Computed values

Task: estimate the BLYP result for Fe2Co3Ni (space group P4mm).
Answer: density of states within about 0.2 eV of the Fermi level 1.002 states/eV per atom, spin polarisation near the Fermi level -61.03 % and largest spin moment on one atom 2.458 μB